Calculated properties

Within PBEsol on HSE06 geometries, Ge on Al's site next to a vacancy of Al in α-Al2O3 [R-3c] (charge 0, spin 1, about C1 symmetry) (remark: the ground state is unsure) is found to have a net spin on all the Al atoms of -0.01 electrons, a net spin on all the Ge atoms of 0.00 electrons and a net spin on all the O atoms of 2.01 electrons.

Al on Si's site next to Au on Si's site in diamond cubic Si [Fd-3m] (charge -1, spin 1/2, about Cs symmetry) was studied in r2SCAN on HSE06 geometries, where its net spin on all the Al atoms equals 0.01 electrons, its net spin on all the Au atoms equals 0.16 electrons and its net spin on all the Si atoms equals 0.83 electrons.

Al on Hf's site next to a vacancy of O in monoclinic HfO2 [P21/c] (charge +2, spin 1/2, on the O site with 3 Hf at a mean 2.08 Å, about C1 symmetry) was studied in DD-PBE0 on HSE06 geometries, where its net spin on all the Al atoms equals -0.01 electrons, its net spin on all the Hf atoms equals -0.01 electrons and its net spin on all the O atoms equals 1.02 electrons.

Within PBEsol on HSE06 geometries, a carbon dopant on a nitrogen site (CN) in aluminum nitride (charge state +1, total spin 1, approximate point group C1) is found to have a net spin on all the Al atoms of 0.23 electrons, a net spin on all the C atoms of 1.06 electrons and a net spin on all the N atoms of 0.71 electrons.

Within HSE, an aluminum dopant on a lanthanum site (AlLa) in hexagonal lanthanum(III) oxide [P-3m1] (charge state -1, total spin 1/2, point group approx. Cs) (remark: the cell is far too small for this state) is found to have a net spin on all the Al atoms of 0.00 electrons, a net spin on all the La atoms of 0.54 electrons and a net spin on all the O atoms of 0.46 electrons.

An aluminum dopant on a gallium site next to interstitial oxygen (Al_Ga–O_i) in IGZO [P2/m] (Ga/Zn row ordering, q = +1, S = 1/2, near-Cs symmetry) was studied in DD-PBE0 on HSE06 geometries, where its net spin on all the Al atoms equals 0.00 electrons, its net spin on all the Ga atoms equals 0.00 electrons, its net spin on all the In atoms equals 0.01 electrons, its net spin on all the O atoms equals 0.99 electrons and its net spin on all the Zn atoms equals 0.00 electrons.

An aluminum dopant on a silicon site next to a nitrogen dopant on an oxygen site (AlSi–NO) in alpha-quartz silicon dioxide [P3221] (charge state +1, total spin 1/2, approximate point group C1) was studied in PBEsol on HSE06 geometries, where its net spin on all the Al atoms equals 0.00 electrons, its net spin on all the N atoms equals 0.61 electrons, its net spin on all the O atoms equals 0.37 electrons and its net spin on all the Si atoms equals 0.02 electrons.

Within r2SCAN on HSE06 geometries, an aluminum dopant on a gallium site next to a gallium vacancy defect (AlGa–VGa) in beta-gallia (charge -1, spin 1, on the Ga site with 4 O at a mean 1.84 Å and the Ga site with 4 O at a mean 1.84 Å, about C2h symmetry) is found to have a net spin on all the Al atoms of 0.00 electrons, a net spin on all the Ga atoms of -0.04 electrons and a net spin on all the O atoms of 2.04 electrons.

Within PBEsol on HSE06 geometries, Al on Si's site next to a vacancy of O in Si2N2O [Cmc21] (charge 0, spin 1/2, about C1 symmetry) (remark: this charge is never the stable one) is found to have a net spin on all the Al atoms of 0.20 electrons, a net spin on all the N atoms of 0.33 electrons, a net spin on all the O atoms of 0.03 electrons and a net spin on all the Si atoms of 0.44 electrons.

Within DD-PBE0 on HSE06 geometries, Al on Ge's site in rutile GeO2 [P42/mnm] (charge 0, spin 1/2, about Cs symmetry) is found to have a net spin on all the Al atoms of -0.01 electrons, a net spin on all the Ge atoms of -0.02 electrons and a net spin on all the O atoms of 1.03 electrons.

An aluminum dopant on a gallium site next to interstitial nitrogen (Al_Ga–N_i) in gallium(III) nitride (charge state 0, total spin 1/2, approximate point group C1) was studied in r2SCAN on HSE06 geometries, where its net spin on all the Al atoms equals 0.01 electrons, its net spin on all the Ga atoms equals 0.06 electrons and its net spin on all the N atoms equals 0.93 electrons.